Calculated properties

Formula  Method  Remark  Maximum possible log10 k∞ at 200 °C, k∞ in s⁻¹  Maximum possible log10 k∞ at 300 °C, k∞ in s⁻¹  Maximum possible log10 k∞ at 400 °C, k∞ in s⁻¹
gas-phase reaction LaCp2(SH) → LaCp2 + SH  a collision-limit estimate on ωB97M(2)//PBE0-D3(BJ)  not checked against measurements  -27.3  -19.6  -14.3